formula, symmetry, case, method, calculated band gap [eV]
Sr2Sc2B4O11, "P-1, no. 2", -, DD-r2SCANH with spin-orbit coupling, 7.48
CoSb2Te5, P1, -, r2SCAN+rVV10, 0.00
Cr3HfV2Te6, "P-31m, no. 162", -, r2SCAN+rVV10, 0.00
TiAsO3, "Fmm2, no. 42", -, r2SCAN+U+rVV10, 0.80
Ga3SbAs2, C2221, -, r2SCAN+rVV10, 0.70
Au3Sb4, "P2/m, no. 10", spin-restricted, r2SCAN+rVV10, 0.00
Na2BeSiO4, I-4, -, r²SCAN, 5.65
AgTiO2, Pmmn, -, r2SCAN+U, 0.00
In13P11S3, P3, -, HSE06, 1.67
MgBe8C3N2, I-4m2, -, r²SCAN, 2.13
Be7BO7N, "P3m1, no. 156", -, HSE06, 8.53
Cs2CuGaAt6, "Cm, no. 8", -, HSE06, 1.15